With BLYP, we obtain for TiSiC2 (space group #115) an effective mass of electrons of 0.53 mₑ.